[r²SCAN] trigonal Co₃VTi₂ [P3̄m1, trigonal]: calculated band gap = 0.00 eV
[HSE06] monoclinic BiAlBa₂As [P2₁/m, monoclinic]: calculated band gap = 0.00 eV
[r²SCAN] tetragonal GaMg₂LaSi [I4mm, tetragonal]: calculated band gap = 0.00 eV
[HSE06] triclinic Mg₃Mn₃O₁₀B₂ [P1, triclinic]: calculated band gap = 2.04 eV
[r2SCAN+U+rVV10] Cs2CrBr6 [Fm-3m]: calculated band gap = 0.00 eV
[r²SCAN] MgCoGa2 [P21/c]: calculated band gap = 0.00 eV
[HSE06] K2PbSnCl6 [R3]: calculated band gap = 3.78 eV
[HSE06] rhombohedral ScAgNa₂Cl₆ [R3, rhombohedral]: calculated band gap = 4.58 eV